DFT results

Compound	Space group	System	Theory	Strong-absorption onset (α = 10 μm⁻¹) [eV]	Spectral reflectance at 589 nm [%]	n at 589 nm	Extinction coefficient κ (λ = 589 nm)	n at 193 nm	Extinction coefficient κ (λ = 193 nm)
CdZnSi2O6	P3m1	-	DFT-HSE06	4.212	10.91	1.984	0.058	2.044	0.375
orthorhombic cesium lead tribromide	-	-0.8% uniaxial deformation along [010]	SOGGA11-X	6.108	9.123	1.865	0.000	2.906	0.539